{"formula": "Pd4CuIn", "sg": "C2/m", "xc": "r2SCAN", "density of states within about 0.4 eV of the Fermi level [states/eV per atom]": 0.478}
{"formula": "Zr4MoGa3", "sg": "I4/mcm", "xc": "r2SCAN+SOC", "formation energy [eV per atom]": -0.5}
{"formula": "Y4CBiSb", "sg": "Cmcm", "xc": "PBEsol", "formation energy [eV per atom]": -0.8}
{"formula": "tetragonal ZnMg5O6 (110) surface", "sg": "P-4m2", "case": "thickness t = 7.9 Å", "xc": "LDA", "calculated smallest direct gap [eV]": 2.182}
{"formula": "monoclinic Bi3AsSe3 (010) surface", "sg": "P21/m", "case": "thickness t = 10.5 Å", "xc": "vdW-DF3-opt1", "electron affinity [eV]": 4.7}
{"formula": "monoclinic V2CaO5", "sg": "P21/m", "case": "iridium-for-calcium substitution (Ir_Ca), substituted fraction x = 1/4", "xc": "BLYP", "remark": "doubtful: it includes the strain energy of another functional's geometry", "substitution energy [eV]": 8.1}
{"formula": "AgCd2AlO4", "sg": "I-42m", "xc": "HSE12s", "calculated band gap [eV]": 1.7}
{"formula": "rhombohedral MgAsSe3", "sg": "R-3", "xc": "PET-OMAD-S+D3(BJ) (machine-learned potential)", "bulk modulus [GPa]": 34}
{"formula": "orthorhombic Ta4Hf2SiGe3", "sg": "Amm2", "xc": "PET-MAD-S 1.6 (machine-learned potential)", "bulk modulus [GPa]": 160}
{"formula": "Bi2InSe4I", "sg": "C2/m", "case": "neutral Kr interstitial, 24-atom cell", "xc": "HISS", "calculated widest gap near the Fermi level [eV]": 1.846, "calculated gap between filled and empty levels [eV]": 1.846}
{"formula": "Ca2Pt3PdGe4", "sg": "P-4m2", "case": "neutral Pd-on-Pt antisite (4-fold site), 30-atom cell", "xc": "r2SCAN", "density of states within about 0.4 eV of the Fermi level [states/eV per atom]": 0.427}
{"formula": "orthorhombic RhScGe", "sg": "Pnma", "xc": "r2SCAN+SOC", "density of states within about 0.4 eV of the Fermi level [states/eV per atom]": 0.421}